[MoO3(C6H5O)(OH)]²⁻(aq), trigonal bipyramidal, singlet, ligand bound by 1 phenolic O; ligand, in any protonation state: phenolate / ωB97M-V/SMD//B3LYP-D4 with no outer waters / Wiberg bond order from Mo to the ligand's phenolic O 0.39 / lowest Wiberg bond order from Mo to oxo 1.41 / highest Wiberg bond order from Mo to oxo 1.43 / Wiberg bond order from Mo to hydroxide 0.55